Calculated properties

reactant complex of the gas-phase ligand exchange Rh(EtCp)(CO)2 + AlH3 → RhH(CO)2 + AlH2(EtCp), in the singlet electronic state by PBE0-D3(BJ)//ωB97X-D3(BJ) (remark: not checked against measurements) -> enthalpy minus the summed enthalpies of the isolated reactants, all at 298 K -75.8 kJ mol⁻¹
pre-reaction complex of the gas-phase protolysis W(CH₃)₆ + HCOOH → W(HCOO)(CH₃)₅ + CH₄, in the singlet electronic state by ωB97M-V//ωB97X-D3(BJ) (remark: not checked against measurements) -> enthalpy minus the summed enthalpies of the isolated reactants, all at 298 K -21.3 kJ mol⁻¹
the reactant complex of the gas-phase protolysis Al(C2H5)2Cl + HCl → Al(C2H5)Cl2 + C2H6, singlet by PW6B95-D3(BJ)//ωB97X-D3(BJ) (remark: not checked against measurements) -> enthalpy minus the summed enthalpies of the isolated reactants, all at 298 K -30.5 kJ mol⁻¹
post-reaction complex of the ligand exchange SiH₂I₂ + In(CH₃)₃ → SiHI₂CH₃ + InH(CH₃)₂ in the gas phase, in the singlet electronic state by ωB97M-V//ωB97X-D3(BJ) (remark: not checked against measurements) -> enthalpy minus the summed enthalpies of the isolated reactants, all at 298 K -65.0 kJ mol⁻¹
product complex of the gas-phase ligand exchange CoCl2 + Al(N(CH3)2)3 → Co(N(CH3)2)Cl + Al(N(CH3)2)2Cl, quartet spin state by PW6B95-D3(BJ)//ωB97X-D3(BJ) (remark: not checked against measurements) -> enthalpy minus the summed enthalpies of the isolated reactants, all at 298 K -228.2 kJ mol⁻¹
the reactant complex of the gas-phase ligand exchange BHCl2 + BH3 → BH2Cl + BH2Cl, singlet by r²SCAN-D4//ωB97X-D3(BJ) (remark: not checked against measurements) -> enthalpy minus the summed enthalpies of the isolated reactants, all at 298 K -114.3 kJ mol⁻¹
an intermediate of the gas-phase ligand exchange PtH2(MeCp)(CH3) + AlH3 → PtH3(MeCp) + AlH2(CH3), singlet, with both the old and the new bonds by ωB97M-V//ωB97X-D3(BJ) (remark: not checked against measurements) -> enthalpy minus the summed enthalpies of the isolated reactants, all at 298 K -20.1 kJ mol⁻¹
reactant complex of the gas-phase protolysis MgCp2 + N2H4 → Mg(NH2NH)Cp + CpH, in the singlet electronic state by PW6B95-D3(BJ)//ωB97X-D3(BJ) (remark: not checked against measurements) -> enthalpy minus the summed enthalpies of the isolated reactants, all at 298 K -40.8 kJ mol⁻¹
intermediate of the gas-phase protolysis IrCl(CO)3 + CH3CH(CH3)OH → Ir(CH3CH(CH3)O)(CO)3 + HCl, singlet, whose only reacting bonds are the old H-O and the new Ir-O, off the path by PW6B95-D3(BJ)//ωB97X-D3(BJ) (remark: not checked against measurements) -> enthalpy minus the summed enthalpies of the isolated reactants, all at 298 K 46.1 kJ mol⁻¹
pre-reaction complex of the gas-phase ligand exchange Hf(CH₃)₃I + Al(CH₃)₃ → Hf(CH₃)₄ + Al(CH₃)₂I, in the singlet electronic state by PW6B95-D3(BJ)//ωB97X-D3(BJ) (remark: not checked against measurements) -> enthalpy minus the summed enthalpies of the isolated reactants, all at 298 K -78.3 kJ mol⁻¹
an intermediate of the gas-phase ligand exchange ScBr3 + Al(C2H5)3 → Sc(C2H5)Br2 + Al(C2H5)2Br, singlet, with both the old and the new bonds by ωB97M-V//ωB97X-D3(BJ) (remark: not checked against measurements) -> enthalpy minus the summed enthalpies of the isolated reactants, all at 298 K -149.9 kJ mol⁻¹
product complex of the gas-phase protolysis WH2Cp2 + HBr → WH2CpBr + CpH, in the singlet electronic state by r²SCAN-D4//ωB97X-D3(BJ) (remark: not checked against measurements) -> enthalpy minus the summed enthalpies of the isolated reactants, all at 298 K -22.8 kJ mol⁻¹
the reactant complex of the gas-phase protolysis Ni(OH)Cl + H2O → Ni(OH)2 + HCl, triplet by ωB97M-V//ωB97X-D3(BJ) (remark: not checked against measurements) -> enthalpy minus the summed enthalpies of the isolated reactants, all at 298 K -76.1 kJ mol⁻¹
reactant complex of the gas-phase protolysis WH2Cp2 + CH3CH(CH3)OH → WH(CH3CH(CH3)O)Cp2 + H2, in the singlet electronic state by r²SCAN-D4//ωB97X-D3(BJ) (remark: not checked against measurements) -> enthalpy minus the summed enthalpies of the isolated reactants, all at 298 K -30.3 kJ mol⁻¹
pre-reactive complex for the oxidative addition reaction Mo(CH₂CHCHCH₂)₂ + CH₃CH₂I → Mo(CH₂CHCHCH₂)₂(C₂H₅)I in the gas phase, spin triplet by r²SCAN-D4//ωB97X-D3(BJ) (remark: not checked against measurements) -> enthalpy minus the summed enthalpies of the isolated reactants, all at 298 K -48.8 kJ mol⁻¹
the reactant complex of the gas-phase ligand exchange Sn(C2H5)Cl3 + Zn(C2H5)2 → Sn(C2H5)2Cl2 + Zn(C2H5)Cl, singlet by r²SCAN-D4//ωB97X-D3(BJ) (remark: not checked against measurements) -> enthalpy minus the summed enthalpies of the isolated reactants, all at 298 K -23.2 kJ mol⁻¹